DFT results

DFT-r2SCAN predicts that murdochite-type MnMg6O8 has a computed energy band gap of 3.35 eV.
GW (G0W0 from r2SCAN) gives half-Heusler TiPtGe (F-43m) (start: r²SCAN) a computed energy band gap of 1.19 eV.
DFT-HSE06 predicts that SrZnC2O6 (#148) has a computed energy band gap of 6.09 eV.
DFT-HSE06 predicts that KHS3 (#4) has a computed energy band gap of 2.87 eV.
DFT-r2SCAN predicts that WBa3N3 (#176) has a computed energy band gap of 0.00 eV.
DFT-HSE06 predicts that NaYCl4 (P-1) has a computed energy band gap of 5.82 eV.
DFT-r2SCAN predicts that GaZnLa (#194) has a computed energy band gap of 0.00 eV.
DFT-HSE06 gives SrMg4Au (Pmma) a computed energy band gap of 0.00 eV.
DFT-r2SCAN predicts that Sc3TaN4 (P63/mmc) has a computed energy band gap of 0.00 eV.
MS2 gives TaRuBe4 (F-43m) a computed energy band gap of 0.00 eV.
DFT-HSE06 predicts that NaSbSe2 (#166) has a computed energy band gap of 1.15 eV. Measurements on NaSbSe2 (Fm-3m) find a band gap of 1.3 eV (298 K, approximate).
r2SCANh gives ordered Sr0.25Ca0.75O (#65) a computed energy band gap of 4.84 eV.
DFT-HSE06 gives brizziite (NaSbO3) a computed energy band gap of 4.75 eV. In experiments on NaSbO3 (R-3), the band gap is 3.6 eV (ilmenite).
DFT-HSE06 predicts that Bi4Au3Sm3 (#220) (remark: 4f levels left out) has a computed energy band gap of 0.73 eV.
DFT-r2SCAN predicts that Al22Mg7O40 (#8) has a computed energy band gap of 4.56 eV.
DFT-HSE06 gives CeCs2Cl6 (#225) a computed energy band gap of 3.36 eV.